Within HSE06 ΔSCF on r2SCAN geometries, an In atom (neighbours O at 2.09, 2.10, 2.20, 2.20, 2.20 and 2.49 Å; nearest metal Ga at 3.12 Å) in reduced-density amorphous InGaZnO4 (ρ = 5.53 g cm⁻³) (defect-free, quenched sample 1) (remark: not checked against measurements; a learned potential made the glass) is found to have a core-level In 3d binding-energy shift (relative to its element's mean in the defect-free film) of -0.15 eV.